DFT results

* Cd2Hg4Se3S3 [P1]: HSE06 hybrid DFT (remark: doubtful: it includes the strain energy of another functional's geometry) formation energy referenced to the Cmc21 phases of CdHg2S3 and CdHg2Se3 -0.201 meV per atom